With r2SCAN+rVV10//rev-vdW-DF2, we obtain for the reaction Ru(MeCp)* + O* → Ru(cyclo[C(CH2)CHCHCHCH])* + OH* on Ru(0001) (remark: the same calculation in rev-vdW-DF2 missed its lab check; no saddle was found on the path) a barrier along the proposed path, relative to the separately adsorbed reactants of 1.65 eV.
Calculations on the gas-phase ion-pair formation e⁻ + HfF2(NMe2)2 → HfF2(NMe2)⁺ + NMe2⁻ + e⁻ with PBE0-D3(BJ)//ωB97X-D3(BJ) (remark: not checked against measurements) yield a thermodynamic threshold (T = 0 K) of 10.31 eV.
With PBEsol (partly with r2SCAN force constants) + T-matrix and Boltzmann transport, we obtain for As on O's site in α-Al2O3 in R-3c (charge +5, As relaxed off the site, like an interstitial beside a vacancy, no free-carrier scattering, 1e20 defects/cm³) (remark: the same calculation in r2SCAN missed its lab check on dopants that give free carriers; the defect's scattering is probably a little low; rough, as an atom is too loosely held to be harmonic) an average rate of phonon scattering by defects at 2 THz of 12 ns⁻¹, an average rate of phonon scattering by defects at 3 THz of 290 ns⁻¹, an average rate of phonon scattering by defects at 4 THz of 220 ns⁻¹, an average rate of phonon scattering by defects at 6 THz of 360 ns⁻¹, an average rate of phonon scattering by defects at 8 THz of 330 ns⁻¹ and an average rate of phonon scattering by defects at 12 THz of 320 ns⁻¹.
With optB88-vdW//rev-vdW-DF2, we obtain for AlI3 adsorbed on Al/Sc-terminated Al3Sc(111) (remark: the same calculation in rev-vdW-DF2 missed its lab check) an E_ad (negative = bound) of -2.54 eV and a formation energy relative to Al(s), HI(g) and H2(g) of -5.50 eV.
Calculations on NHNH* → 2 NH* on Mo(111) with harmonic transition-state theory on r2SCAN+rVV10//rev-vdW-DF2 (remark: the same calculation in rev-vdW-DF2 missed its lab check on barriers) yield a log10(k_f/s⁻¹) at 200 °C of 10.4, a log10(k_f/s⁻¹) at 300 °C of 10.9, a log10(k_f/s⁻¹) at 400 °C of 11.2, a lg(k_rev/s⁻¹) at 300 °C, site-normalised, unit coverages of -8.6 and a log10 of the reaction probability per incident gas molecule at 300 °C of 0.0.
Calculations on the reaction Al(CH3)* + F* + CH4(g) → Al(CH3)2* + HF(g) at a top Al atom (originally bonded to 5 F) on α-AlF3(01-12) at its fivefold site (1.92 nm² cell) with HSE06-D3(BJ)//r2SCAN+rVV10 (remark: not checked against measurements; a state may be metastable) yield a ΔE of ligand uptake of 3.01 eV.
With r2SCAN-D4/SMD//B3LYP-D4, we obtain for Si–O scission in SiO2 by F⁻(aq) with NH4⁺(aq) (cluster model: Si(OH)3-OSi(OH)3) (microsolvated by 3 additional H2O, c(preassociated etchant) = 1 mol/L, associative path) (remark: this method missed its lab check) a ΔG‡ at 25 °C (maximum rise in G from the reactants or any prior minimum) of 53.1 kJ mol⁻¹ and a decadic logarithm of the Eyring–Polanyi rate per bond in s⁻¹ at 25 °C with the pre-formed etchant complex at 1 mol dm⁻³ of 3.5.
With HSE06, we obtain for F on the As site (FAs) in zinc blende gallium arsenide in F-43m (charge +1, spin 1/2, about Cs symmetry, nucleus: Ga with 4 As at 2.45 to 2.47 Å, 4.06 Å from the atom with the most spin) (remark: this charge is never the stable one) a local spin population from Voronoi analysis of 0.021 electrons, a l = 0 projected spin population in the atom's PAW sphere of 0.007 electrons, a PAW-sphere p spin population of the atom of 0.010 electrons and a d-projected spin magnetization within the atom's PAW sphere of 0.002 electrons.